Simulation summary

Calculations on an N atom (in C6H18HfN3; bonded to 2 C and Hf; one of 2 alike) of the adsorbed product of the step N-H* + Hf(NMe2)4 → N-Hf(NMe2)3* + HNMe2 on aminated (001) surface of monoclinic HfO2 with 3.8 bridging NH2 and 3.8 bridging OH groups per nm² (coverage = 0.95/nm2) with r²SCAN ΔSCF on r²SCAN+rVV10 geometries (remark: its lab check passed, but had no case like this; the surface is metastable, as it has a lower form; the product may have lower forms) yield a N 1s core ionization energy (relative to the vacuum level of the surface with no adsorbate, calibrated using one experimental peak) of 401.83 eV.

With DFT-LDA, we obtain for polar orthorhombic (Pca21) HfO2 with Ti on 6.25% of the cation sites ((111) epitaxial film, biaxial strain of +2%, alloy modelled by one Hf30Ti2O64 SQS, spatially uniform switching where the spacer layers turn polar and the polar layers turn into spacers) (remark: the same calculation in r2SCAN+rVV10 missed its lab check; real films switch at far lower fields) a theoretical intrinsic coercivity from the steepest slope of the polarization-reversal path, forward of 14.9 MV/cm and an intrinsic coercive field from max. dE/dP along the path, backward switching of 14.9 MV/cm.

With ωB97M-V/C-PCM//B3LYP-D4, we obtain for the aqueous oxidation of the Si-H bond of Si(AsH2)(SiH3)(OH)-H (a cluster model of silicon with arsenic) by HO2⁻ (with 3 extra water molecules treated explicitly, 1 mol L⁻¹ etchant, oxidation via a multistep mechanism) (remark: this method missed its lab check; probably too high, as this functional overestimates saddles with a long O-O bond) a ΔG‡(25 °C, largest rise from reactants or any earlier minimum) of 72.9 kJ/mol and a log10 of the pseudo-first-order Eyring rate constant per bond in s⁻¹ at 25 °C and 1 mol/L etchant of 0.0.

Calculations on W_Ru at the Σ5 (310)[001] STGB of CsCl-type RuAl (substitutional at a Ru site 0.6 Å from the GB plane, one solute per 0.84 nm²) with r2SCAN meta-GGA (remark: not checked against measurements) yield an E_seg relative to a substitutional site in bulk RuAl (negative if bound) of -0.36 eV.

Calculations on wurtzite GaN co-doped with Mg (16.7% of cation sites) and Zr (16.7% of cation sites) ((0001) monodomain film, in-plane biaxial strain 0%, a single quasi-random Ga32Mg8Zr8N48 configuration) with DFT (PBEsol) (remark: the same calculation in r2SCAN+rVV10 missed its lab check) yield a piezoelectric modulus d33,f of a laterally clamped film along the surface normal of 7.81 pm/V.

With harmonic transition-state theory on RPBE//rev-vdW-DF2, we obtain for the dissociation of CHOH* into COH* and H* on Si-terminated hexagonal MoSi2(10-11) (remark: the barrier may be too low, as DFT didn't follow the whole path) a log10 of the forward rate constant in s⁻¹ at 200 °C of 4.2, a log10 of the forward rate constant in s⁻¹ at 300 °C of 5.8, a log10 of the forward rate constant in s⁻¹ at 400 °C of 6.9 and a log10 k_b (s⁻¹ per site, unit coverages) at 300 °C of 7.6.

With r2SCAN meta-GGA, we obtain for oxygen at the asymmetric (9 -5 -4 -3)/(-3 8 -5 -7) grain boundary with 77° misorientation in hexagonal close-packed ruthenium (lowest-energy structure located, 4.35 solutes per nm²) (remark: not checked against measurements) an E_seg relative to the most stable site in bulk Ru, averaged per solute atom (negative if bound) of -2.42 eV.

With RPBE//rev-vdW-DF2, we obtain for the reaction Sc(Me-amd)3(g) + 3 Al(CH3CH(CH2)CH3)3(g) → Al3Sc(s) + 9/2 CH3CH(CH3)CH3(g) + 9/2 CH3C(CH2)CH3(g) + 3 CH3CHNCH3(g) + 3 HCN(g) + 3/2 H2(g) (Me-amd: N,N'-dimethylacetamidinate) (remark: this method missed its lab check, putting depositions too far uphill) a ΔE_el for the reaction of 4.63 eV, a reaction Gibbs energy at 200 °C with all gaseous species at partial pressures of 1 bar of -5.17 eV, a reaction Gibbs energy at 300 °C with all gaseous species at partial pressures of 1 bar of -7.00 eV and a reaction Gibbs energy at 400 °C with all gaseous species at partial pressures of 1 bar of -8.82 eV.

With r2SCAN meta-GGA, we obtain for an O atom (bonded to 1 Ga and 2 Zn; 3.97 Å from the defect) at interstitial H (charge +1; as a hydroxyl; nearest metals Ga at 2.4 Å, Zn at 2.6 Å, Ga at 3.2 Å, In at 3.2 Å and Ga at 3.4 Å) in a-InGaZnO4 (low density, 4.75 g/cc) (remark: not checked against measurements; a learned potential made the glass; includes a lasting rearrangement of the glass; without the cell's charged background, about 0.2 eV higher per unit of positive charge; with the core hole its sign may differ) an initial-state ΔBE(O 1s) vs. the O mean in the defect-free film of -0.27 eV and an O 1s BE shift (initial state only, same atom, defective minus pristine) of 0.10 eV.

Calculations on the process e⁻ + TaF(OH) → TaF⁻ + OH (DEA, gas phase) with B2GP-PLYP-D3(BJ)//ωB97X-D3(BJ) (remark: not checked against measurements; a ground state's spin is unsure) yield a thermodynamic threshold energy at 0 K of 5.02 eV.

Calculations on anatase TiO2 with 1 Zr for Ti in 16 formula units (stress-free, space group P-4m2, the ideal anatase cell's axes a ≤ b) with r²SCAN+rVV10 (remark: not checked against measurements) yield a lattice constant a of 3.789 Å, a unit cell parameter b of 3.789 Å, a cell length c of 9.614 Å and a unit-cell volume per formula unit (V/Z) of 34.50 Å3.

Calculations on a complex of nitrogen replacing oxygen and an oxygen monovacancy in alpha-quartz SiO2 [P3_221, trigonal] (charge -1, atom: Si with 1 N at 1.62 Å, 2 O at 1.66 to 1.67 Å and 1 Si at 2.41 Å, 1.3 Å from the defect) with HSE06 ΔSCF on r²SCAN geometries (remark: such values missed their lab check; the frozen core may make Si's shifts 10 to 20% too large) yield a Si 2p core-level shift (CLS) referenced to the ideal bulk crystal of -2.97 eV.